DFT results

| crystal | system | method | remark | result |
|---|---|---|---|---|
| bare Ta(110) | ordered monolayer of the sulfonic acid C4H10O3S (R-SO3H → RSO3* + ½ H2, R = butyl), 4.35 molecules per nm², 1 per cell | r²SCAN+rVV10 on rev-vdW-DF2 geometries | not checked against measurements | average reaction energy per adsorbate (uncoated surface and gas as reference, negative = favourable) -2.98 eV; WF of the uncoated surface 5.01 eV |
| bare hexagonal La2O3(0001) | ordered monolayer of the phosphonic acid C12H27O3P (R-PO(OH)2 → RPO3H* + H*, R = dodecyl, H* on a surface anion), 3.74 molecules per nm², 2 per cell | BEEF-vdW on rev-vdW-DF2 geometries | not checked against measurements; protons moved, so the layer isn't quite the equation's product; includes a rearrangement of the surface | average reaction energy per adsorbate (uncoated surface and gas as reference, negative = favourable) -3.67 eV |
| pristine (10-10) face of GaN | ordered monolayer of the phosphonic acid C12H11O3P (R-PO(OH)2 → RPO3H* + H*, R = biphenyl-4-yl, H* on a surface anion), 3.04 molecules/nm², 1 per cell | r²SCAN+rVV10 on rev-vdW-DF2 geometries | not checked against measurements; protons moved, so the layer isn't quite the equation's product | average reaction energy per adsorbate (uncoated surface and gas as reference, negative = favourable) -6.14 eV |
| hydroxylated α-Al2O3(1-102) with 4.1 terminal and 4.1 bridging OH per nm² | ordered monolayer of the silanetriol C12H28O3Si (O-H* + R-Si(OH)3 → O-Si(OH)2R* + H2O, R = dodecyl), 4.11 molecules/nm², 1 per cell | BEEF-vdW on rev-vdW-DF2 geometries | not checked against measurements; the silanes aren't cross-linked; protons moved, so the layer isn't quite the equation's product | average reaction energy per adsorbate (uncoated surface and gas as reference, negative = favourable) -2.08 eV |
| bare tetragonal SrTiO3(001), TiO2-ended | ordered monolayer of the thiol C8H18S (R-SH → RS* + H*, R = octyl, H* on a surface anion), 4.95 molecules per nm², 3 per cell | BEEF-vdW on rev-vdW-DF2 geometries | not checked against measurements; protons moved, so the layer isn't quite the equation's product | average reaction energy per adsorbate (uncoated surface and gas as reference, negative = favourable) -1.22 eV |